{"formula": "trigonal Ni₂CuIn₂", "sg": "P-3m1", "xc": "SCAN", "density of states within about 0.2 eV of the Fermi energy [states/eV per atom]": 0.582}
{"formula": "orthorhombic SrAuO₂", "sg": "Cmmm", "xc": "GGA-PBEsol", "density of states within about 0.2 eV of the Fermi energy [states/eV per atom]": 0.081, "isotropic shear modulus μ (Hill approximation) [GPa]": 37.61, "Young's modulus (Voigt–Reuss–Hill average) [GPa]": 100.2, "Poisson's ratio from the Hill-averaged bulk and shear moduli": 0.333, "longitudinal wave speed cL in a polycrystal [km s⁻¹]": 4.179, "transverse wave speed cT in a polycrystalline solid [km s⁻¹]": 2.092}
{"formula": "orthorhombic MnCoSb₃", "sg": "Cmmm", "xc": "optPBE-vdW", "density of states within about 0.2 eV of the Fermi energy [states/eV per atom]": 0.652, "spin polarization near the Fermi level [%]": -34.64, "maximum atom-resolved spin moment [Bohr magnetons]": 3.341}
{"formula": "Ag3Cu4", "sg": "I4/mmm", "case": "-3% biaxial strain in the (001) plane", "xc": "GGA-PBEsol", "density of states within about 0.2 eV of the Fermi energy [states/eV per atom]": 0.289, "elastic strain energy [meV atom⁻¹]": 3.243, "mean biaxial stress (tension positive) [GPa]": -1.758}
{"formula": "NbRuCo2", "sg": "Amm2", "xc": "GGA-PBEsol", "density of states within about 0.2 eV of the Fermi energy [states/eV per atom]": 1.149}
{"formula": "TaAu", "sg": "P4/mmm", "xc": "r2SCAN+SOC", "density of states within about 0.2 eV of the Fermi energy [states/eV per atom]": 0.619}
{"formula": "orthorhombic Zr₃Ga₃Al₂", "sg": "Pmmm", "case": "(100) in-plane biaxial strain of +1.5%, no out-of-plane cell relaxation", "xc": "optB86b-vdW", "density of states within about 0.2 eV of the Fermi energy [states/eV per atom]": 0.516}
{"formula": "tetragonal CaCoGe", "sg": "P4/nmm", "case": "under an applied pressure of 6 GPa", "xc": "HSE12s", "density of states within about 0.2 eV of the Fermi energy [states/eV per atom]": 0.323}
{"formula": "orthorhombic ordered EuMg₀.₅Zn₀.₅Al₃", "sg": "C222", "case": "(100) biaxial strain, ε = +3%", "xc": "HISS", "remark": "doubtful", "density of states within about 0.2 eV of the Fermi energy [states/eV per atom]": 0.197}
{"formula": "orthorhombic Cr₃Ru₅", "sg": "Cmmm", "case": "lattice fixed to that of Cr₃Ni₅", "xc": "revTPSS", "density of states within about 0.2 eV of the Fermi energy [states/eV per atom]": 0.988}
{"formula": "orthorhombic Pd₇Cu", "sg": "Fmmm", "xc": "HSE", "density of states within about 0.2 eV of the Fermi energy [states/eV per atom]": 1.113}
{"formula": "rock-salt HfN", "sg": "Fm-3m", "xc": "HSE", "density of states within about 0.2 eV of the Fermi energy [states/eV per atom]": 0.265, "Fermi velocity averaged over the Fermi surface [10⁵ m/s]": 12.40}